Calculated properties

- AgMg<sub>2</sub>GaSe<sub>4</sub> (I-42m): r2SCAN+rVV10 elastic stiffness C11 70.8 GPa, elastic stiffness C12 49.1 GPa, elastic stiffness C13 48.1 GPa, elastic stiffness C33 63.7 GPa, elastic stiffness C44 23.9 GPa, elastic stiffness C66 25.5 GPa
- YbMgTl<sub>2</sub> (Fm-3m): r2SCAN meta-GGA interband contribution to ε<sub>2</sub> at 0.5 eV 119, interband contribution to ε<sub>2</sub> at 0.75 eV 121, interband contribution to ε<sub>2</sub> at 1 eV 87, interband contribution to ε<sub>2</sub> at 1.25 eV 39, interband contribution to ε<sub>2</sub> at 1.5 eV 22, interband contribution to ε<sub>2</sub> at 2 eV 10